The (1 0 0) facet of orthorhombic Cs₂PdS₂ (Cmc2₁) (5.5 Å slab) was studied in DFT-r2SCAN, where its surface energy equals 0.60 J m⁻².
Neutral Arᵢ in monoclinic CdI₃ (C2) (32-atom cell, Cd-rich growth conditions) was studied in DFT-PBEsol, where its ΔEf equals 0.45 eV.
The (1 0 0) facet of monoclinic Tl₂HSBr (P2₁/m) (6.0 Å slab) was studied in N12, where its EA equals 2.38 eV.
Within DFT-r2SCAN, neutral Se_Si in rhombohedral Y₈Si₃Te₃Se (R-3m) (simulation box of 30 atoms) is found to have a near-Fermi-level density of states (DOS, window half-width ≈ 0.4 eV) of 0.390 states/eV per atom.
tetragonal La₂AsSe (I4₁/amd) was studied in DFT-PBEsol, where its mean atomic volume equals 27.9 Å3/atom.
Neutral V_I (site 3 of 3) in orthorhombic ordered Na₀.₈Li₀.₂I (Immm) (simulation box of 50 atoms) was studied in optB88-vdW, where its total spin magnetic moment of the cell equals 1 Bohr magnetons and its maximum site-projected spin moment equals 0.140 Bohr magnetons.
Ti4Nb4Si5Ge3 (Pm) was studied in optB86b-vdW, where its near-Fermi-level density of states (DOS, window half-width ≈ 0.4 eV) equals 0.556 states/eV per atom.
Within DFT-r2SCAN, the (1 1 0) facet of orthorhombic Sr₂Sn₂Bi (Cmmm) (8.7 Å slab) is found to have a surface energy of 0.58 J m⁻².
MgGaAlSe2STe (P1) was studied in DFT-r2SCAN, where its electron effective mass m* equals 0.26 m0.
Cd4FeOSe4 (I-4) was studied in DFT-PBEsol, where its elastic stiffness c13 equals 55.83 GPa, its elastic stiffness c33 equals 74.93 GPa, its elastic stiffness c44 equals 22.41 GPa, its maximum site-projected spin moment equals 3.198 Bohr magnetons, its Poisson's ratio νH in the Hill approximation equals 0.384 and its longitudinal wave speed cL in a polycrystal equals 3.752 km s⁻¹.
Au_Cu in cubic GdAgCu₄ (F-43m) (1 of 16 replaced) was studied in DFT-HSE06, where its near-Fermi-level density of states (DOS, window half-width ≈ 0.4 eV) equals 0.382 states/eV per atom, its spin polarization near the Fermi level equals -12.15 %, its total spin magnetic moment of the cell equals 29.83 Bohr magnetons and its maximum site-projected spin moment equals 7.163 Bohr magnetons.
Cs3K2LiBi2 (R-3m) was studied in MACE-MPA-0 (machine-learned potential), where its formation energy per atom equals -0.38 eV per atom.